When an S atom (bonded to 2 O, and to 2 Ru of the surface) of intact adsorbed SO2 on Ru(0001) slab with H adatoms in threefold fcc sites at full monolayer coverage (coverage 0.99 per nm²) is calculated with r2SCAN ΔSCF on r2SCAN+rVV10 geometries (remark: not checked against measurements; a bond of the surface opens), the shift in S 2p3/2 core ionisation energy (binding energy plus adsorbate-free surface work function) relative to sulfur attached to 2 O in SO2 gas is -4.81 eV, the S 2p3/2 binding-energy shift excluding final-state relaxation, with the pre-adsorption surface work function added (reference: S bonded to 2 O in gas-phase SO2) is -0.43 eV and the final-state (FS) term of the S 2p3/2 CLS (ref. S bound to 2 O in SO2 gas, adsorbate-free surface WF added) is -4.38 eV.

When an S atom (bonded to O of the surface) of adsorbed atomic S on amorphous HfO2 with 6.7 OH groups/nm² (coverage 0.84 per nm²) is calculated with r2SCAN ΔSCF on r2SCAN+rVV10 geometries (remark: not checked against measurements; one small patch, and a learned potential made the glass; a bond of the surface opens), the S 2p3/2 binding energy shift relative to S bonded to 2 H in gas-phase H2S is -2.95 eV, the initial-state S 2p3/2 chemical shift referenced to S bonded to 2 H atoms in the free H2S molecule is -0.34 eV and the S 2p3/2 final-state shift (screening part only) vs. S bonded to 2 H in H2S(g) is -2.61 eV.

We ran HSE06 ΔSCF on r2SCAN+rVV10 geometries on an S atom (in ClOS; bonded to O and Cl) of reacted SOCl2 (split into ClOS (on Si) and Cl (on Si)) on (111) face of silicon whose topmost atoms each carry a single hydrogen atom (coverage 0.87 per nm²) (remark: not checked against measurements; other products may be lower; less sure, as electrons probably drifted into a level that the hole pulls down) and found that its S 2p3/2 XPS chemical shift with respect to S bound to O and 2 Cl in gas-phase SOCl2 is -5.02 eV.

We ran PBEsol ΔSCF on r2SCAN+rVV10 geometries on an S atom (in OS; bonded to O, and to Ta of the surface) of reacted SOCl2 (split into OS (on Ta) and 2 × Cl (on Ta)) on distorted cubic TaN(100) without adsorbates (coverage 0.65 per nm²) (remark: not checked against measurements; the thin slab distorts; the surface is metastable, as it has a lower form; the slab is probably too thin, so it may be 0.4 eV off; other products may be lower) and found that its vacuum-referenced S 2p3/2 BE shift (WF of the adsorbate-free surface added) from S coordinated to O and 2 Cl in SOCl2 vapor is -8.46 eV.